r2SCAN and r2SCAN+rVV10 predicts that wurtzite GaSb (P63mc) has a static k value of 15.0. Experiment gives GaSb (zincblende, F-43m) a static permittivity of 15.7 (298 K).